CH3N(CH3)CH2C(CH3)O* on Al/Cu-terminated η2-CuAl(001), Miller indices in the b < c < a setting by rev-vdW-DF2 (remark: this method missed its lab check on binding energies) -> adsorption Gibbs free energy ΔG_ads(T, p) at T = 200 °C and p = 10 Pa, harmonic approximation -1.18 eV, adsorption Gibbs free energy ΔG_ads(T, p) at T = 300 °C and p = 10 Pa, harmonic approximation -0.85 eV, adsorption Gibbs free energy ΔG_ads(T, p) at T = 400 °C and p = 10 Pa, harmonic approximation -0.52 eV
AlF3 adsorbed on Pt(111) by r2SCAN+rVV10//rev-vdW-DF2 (remark: the same calculation in rev-vdW-DF2 missed its lab check on binding energies) -> adsorption Gibbs free energy ΔG_ads(T, p) at T = 200 °C and p = 10 Pa, harmonic approximation -0.21 eV, adsorption Gibbs free energy ΔG_ads(T, p) at T = 300 °C and p = 10 Pa, harmonic approximation 0.02 eV, adsorption Gibbs free energy ΔG_ads(T, p) at T = 400 °C and p = 10 Pa, harmonic approximation 0.25 eV
Ir(C2H4)2Cp adsorbed on Ir(100) by rev-vdW-DF2 (remark: this method missed its lab check on binding energies) -> adsorption Gibbs free energy ΔG_ads(T, p) at T = 200 °C and p = 10 Pa, harmonic approximation -0.29 eV, adsorption Gibbs free energy ΔG_ads(T, p) at T = 300 °C and p = 10 Pa, harmonic approximation -0.02 eV, adsorption Gibbs free energy ΔG_ads(T, p) at T = 400 °C and p = 10 Pa, harmonic approximation 0.25 eV
AlH3(N(CH3)3) adsorption on Al-terminated NiAl(100) by rev-vdW-DF2 (remark: this method missed its lab check on binding energies) -> adsorption Gibbs free energy ΔG_ads(T, p) at T = 200 °C and p = 10 Pa, harmonic approximation -1.40 eV, adsorption Gibbs free energy ΔG_ads(T, p) at T = 300 °C and p = 10 Pa, harmonic approximation -1.12 eV, adsorption Gibbs free energy ΔG_ads(T, p) at T = 400 °C and p = 10 Pa, harmonic approximation -0.85 eV
Al(EtCp)Cl2 adsorbed on Al-terminated Ni2Al3(10-11) by rev-vdW-DF2 (remark: this method missed its lab check on binding energies) -> adsorption Gibbs free energy ΔG_ads(T, p) at T = 200 °C and p = 10 Pa, harmonic approximation -1.21 eV, adsorption Gibbs free energy ΔG_ads(T, p) at T = 300 °C and p = 10 Pa, harmonic approximation -0.94 eV, adsorption Gibbs free energy ΔG_ads(T, p) at T = 400 °C and p = 10 Pa, harmonic approximation -0.68 eV
adsorbed CH4 on the Al-terminated ZrAl3(110) slab in the D0₂₃ structure by optB88-vdW//rev-vdW-DF2 (remark: the same calculation in rev-vdW-DF2 missed its lab check on binding energies) -> adsorption Gibbs free energy ΔG_ads(T, p) at T = 200 °C and p = 10 Pa, harmonic approximation 0.63 eV, adsorption Gibbs free energy ΔG_ads(T, p) at T = 300 °C and p = 10 Pa, harmonic approximation 0.78 eV, adsorption Gibbs free energy ΔG_ads(T, p) at T = 400 °C and p = 10 Pa, harmonic approximation 0.92 eV
Al(CH3CH(CH2)CH3)I2 adsorbed on Al/Cu-terminated θ-CuAl2(101) by RPBE//rev-vdW-DF2 (remark: the same calculation in rev-vdW-DF2 missed its lab check on binding energies; some starts fell apart, so it may be short-lived) -> adsorption Gibbs free energy ΔG_ads(T, p) at T = 200 °C and p = 10 Pa, harmonic approximation 0.75 eV, adsorption Gibbs free energy ΔG_ads(T, p) at T = 300 °C and p = 10 Pa, harmonic approximation 1.03 eV, adsorption Gibbs free energy ΔG_ads(T, p) at T = 400 °C and p = 10 Pa, harmonic approximation 1.31 eV
Al/Ru-terminated RuAl(110) with adsorbed CH2CNH by r2SCAN+rVV10//rev-vdW-DF2 (remark: the same calculation in rev-vdW-DF2 missed its lab check on binding energies; the slab's lower magnetic state isn't used) -> adsorption Gibbs free energy ΔG_ads(T, p) at T = 200 °C and p = 10 Pa, harmonic approximation -1.44 eV, adsorption Gibbs free energy ΔG_ads(T, p) at T = 300 °C and p = 10 Pa, harmonic approximation -1.16 eV, adsorption Gibbs free energy ΔG_ads(T, p) at T = 400 °C and p = 10 Pa, harmonic approximation -0.88 eV
EtCpH(ads) on Rh(100), EtCpH: 1-ethylcyclopentadiene by optB88-vdW//rev-vdW-DF2 (remark: the same calculation in rev-vdW-DF2 missed its lab check on binding energies) -> adsorption Gibbs free energy ΔG_ads(T, p) at T = 200 °C and p = 10 Pa, harmonic approximation -1.22 eV, adsorption Gibbs free energy ΔG_ads(T, p) at T = 300 °C and p = 10 Pa, harmonic approximation -0.92 eV, adsorption Gibbs free energy ΔG_ads(T, p) at T = 400 °C and p = 10 Pa, harmonic approximation -0.63 eV
CH3F* on Si-terminated HfSi(210) (cell axes b < c < a) by r2SCAN+rVV10//rev-vdW-DF2 (remark: the same calculation in rev-vdW-DF2 missed its lab check on binding energies) -> adsorption Gibbs free energy ΔG_ads(T, p) at T = 200 °C and p = 10 Pa, harmonic approximation 0.35 eV, adsorption Gibbs free energy ΔG_ads(T, p) at T = 300 °C and p = 10 Pa, harmonic approximation 0.57 eV, adsorption Gibbs free energy ΔG_ads(T, p) at T = 400 °C and p = 10 Pa, harmonic approximation 0.77 eV